DFT results

C4H12AgNSe5 in Cc
functional: r2SCAN+rVV10
electron effective mass: 1.40 m_0

Mg6PbO8 in Fm-3m
functional: r2SCAN meta-GGA
electron effective mass: 0.39 m_0

SnCrF4 in C2/c
functional: r2SCAN+U
electron effective mass: 0.74 m_0

V2MgK3F9 in P-3m1
functional: r2SCAN+U
electron effective mass: 0.54 m_0

RbTa(PO4)2 in P-3
functional: r2SCAN meta-GGA
electron effective mass: 2.60 m_0

Sr3Se3O8Cl2 in Pnma
functional: r2SCAN meta-GGA
electron effective mass: 5.50 m_0

C15H8Br2N2 in P-1
functional: r2SCAN+rVV10
electron effective mass: 8.30 m_0

C24H32N10NiO10 in P-1
functional: r2SCAN+rVV10
electron effective mass: 14.00 m_0

C11H12O2 in P-1
functional: r2SCAN+rVV10
electron effective mass: 3.90 m_0

CrP2O7 in P-1
functional: r2SCAN+U
electron effective mass: 4.40 m_0

uklonskovite (NaMg(SO4)F·2H2O)
functional: r2SCAN meta-GGA
electron effective mass: 0.53 m_0

SnFeBi2O6 in P21/c
functional: r2SCAN+U
electron effective mass: 1.00 m_0

CuYSe2 in P3m1
functional: r2SCAN meta-GGA
electron effective mass: 0.77 m_0

ULi2F5 in Pmmn
functional: r2SCAN+U
electron effective mass: 0.86 m_0

AgDyPbCl6 in P-31c
functional: r2SCAN+rVV10
electron effective mass: 0.96 m_0

PuAg2Rb3Cl9 in C2/m
functional: r2SCAN+rVV10
electron effective mass: 4.60 m_0

manganese dihydrogen diphosphate in C2/c
functional: r2SCAN+U
electron effective mass: 0.51 m_0

MnMgLa2O6 in C2/m
functional: r2SCAN+U
electron effective mass: 2.10 m_0

PZT 80/20 in P1
functional: r2SCAN meta-GGA
electron effective mass: 2.60 m_0

CoPmLi2H8 in P-3m1
functional: r2SCAN meta-GGA
electron effective mass: 0.66 m_0

Sm3RuO7 in Amm2
functional: r2SCAN meta-GGA
electron effective mass: 3.20 m_0

Sm2SiO4Te in Pbcm
functional: r2SCAN meta-GGA
electron effective mass: 0.85 m_0

K2SeCl8 in C2/m
functional: r2SCAN+rVV10
electron effective mass: 0.73 m_0

PuNaAs2O7 in P1
functional: r2SCAN meta-GGA
electron effective mass: 34.00 m_0